Compound & Symmetry & Case & Theory & Remark & Result \\
\hline
YCuSn & P6$_3$mc & - & WC & - & density of states within about 0.2 eV of the Fermi level 0.163 states/eV per atom \\
V$_4$GaSnC$_2$ & P$\bar{6}$m2 & - & hybrid DFT (HSE06) & - & density of states within about 0.2 eV of the Fermi level 0.402 states/eV per atom \\
ordered Sn$_{0.875}$Ge$_{0.125}$ & Cm & under an applied pressure of 6 GPa & DFT (r2SCAN) & - & density of states within about 0.2 eV of the Fermi level 0.040 states/eV per atom \\
TaMo2 & Cmme & - & r2SCAN+SOC & - & density of states within about 0.2 eV of the Fermi level 0.521 states/eV per atom \\
Hf$_2$W$_3$CN$_4$ & P3m1 & - & DFT (r2SCAN) & - & density of states within about 0.2 eV of the Fermi level 0.355 states/eV per atom \\
FeAg$_2$Cu & P4/mmm & - & DFT (PBEsol) & - & density of states within about 0.2 eV of the Fermi level 0.633 states/eV per atom; mean Fermi velocity 4.653 10⁵ m/s; spin polarisation near the Fermi level -53.41 %; shear modulus (Hill average) 48.18 GPa; Young's modulus (Hill average) 129.8 GPa; elastic constant C11 224.6 GPa \\
Hg$_4$MnSe$_2$Te$_3$ & Imm2 & - & DFT (r2SCAN) & not the ground state & density of states within about 0.2 eV of the Fermi level 0.043 states/eV per atom; spin polarisation near the Fermi level 78.10 %; largest spin moment on one atom 4.524 μB \\
ordered Zr$_{0.5}$Ti$_{0.5}$C & P$\bar{3}$m1 & lattice fixed to that of ZrTiN$_2$ & AM05 & - & density of states within about 0.2 eV of the Fermi level 0.169 states/eV per atom \\
MoPt$_2$ & Immm & -1% uniaxial deformation along [100] & hybrid DFT (HSE06) & - & density of states within about 0.2 eV of the Fermi level 0.480 states/eV per atom; mean Fermi velocity 6.609 10⁵ m/s; energy relative to the unstrained cell 1.938 meV/atom; uniaxial stress, positive in tension -4.333 GPa \\
PbGe$_7$ & P$\bar{4}$m2 & - & optB86b-vdW & - & density of states within about 0.2 eV of the Fermi level 0.129 states/eV per atom \\
cobalt monoboride & Pnma & (010) in-plane biaxial strain of +3% & DFT (r2SCAN) & - & density of states within about 0.2 eV of the Fermi level 0.322 states/eV per atom; energy relative to the unstrained cell 20.81 meV/atom; mean in-plane stress, positive in tension 13.85 GPa \\
MoFe$_3$Si$_2$ & P4/mmm & -0.8% uniaxial deformation along [001] & SCAN & - & density of states within about 0.2 eV of the Fermi level 0.397 states/eV per atom \\
Lu$_2$SnSe & R$\bar{3}$m & - & SCAN+rVV10 & - & density of states within about 0.2 eV of the Fermi level 0.372 states/eV per atom; mean Fermi velocity 4.741 10⁵ m/s \\
TaRu$_5$ & Cmmm & - & r2SCAN+rVV10 & - & density of states within about 0.2 eV of the Fermi level 0.931 states/eV per atom \\
L12 Pt$_3$Ag & - & -1% uniaxial deformation along [110] & DFT (r2SCAN) & doubtful & density of states within about 0.2 eV of the Fermi level 0.878 states/eV per atom \\
Y2La2ON3 & Pm & - & DFT (PBEsol) & - & density of states within about 0.2 eV of the Fermi level 0.184 states/eV per atom; shear modulus (Hill average) 90.64 GPa; Young's modulus (Hill average) 226.4 GPa; Poisson's ratio (Hill average) 0.249; longitudinal speed of sound in a polycrystal 6.332 km/s; transverse speed of sound in a polycrystal 3.660 km/s \\